DFT results

RPBE run on perfect crystal of fcc Cu, 0 K tensile loading normal to (113), laterally clamped and unsheared, slip excluded by the minimal cell, tension-positive convention finished: σ_n at ε = 0% = 0.0 GPa, σ_n at ε = 3% = 4.6 GPa, σ_n at ε = 6% = 8.2 GPa, σ_n at ε = 9% = 11.1 GPa, σ_n at ε = 12% = 13.3 GPa, σ_n at ε = 15% = 15.0 GPa
RPBE run on perfect crystal of bcc Mo, 0 K tensile loading normal to (112), laterally clamped and unsheared, slip excluded by the minimal cell, tension-positive convention finished: σ_n at ε = 18% = 35.2 GPa, σ_n at ε = 21% = 36.9 GPa, σ_n at ε = 24% = 38.1 GPa, σ_n at ε = 27% = 39.0 GPa, σ_n at ε = 30% = 39.5 GPa, σ_n at ε = 33% = 39.7 GPa